Simulation summary

1. Sc4Si2TeSe [P2/m]: r2SCAN meta-GGA excess enthalpy over a mechanical mixture of R-3m Sc2SiTe and R-3m Sc2SiSe 17.10 meV/atom
2. Sc8Si4Te3Se [R-3m, rhombohedral]: HSE06 hybrid DFT (remark: doubtful: it includes the strain energy of another functional's geometry) excess enthalpy over a mechanical mixture of R-3m Sc2SiTe and R-3m Sc2SiSe 12.39 meV/atom